Compound; Space group; Functional; Formation energy [eV/atom]
orthorhombic Cs2LiLuBi2; Ibam; r2SCAN+rVV10; -0.75
orthorhombic Ba3AgGa2; Cmmm; DFT (r2SCAN); -0.32
hexagonal ScMgAu; P63/mmc; DFT (r2SCAN); -0.66
Sc3(SeO3)4F; P63; DFT (r2SCAN); -2.10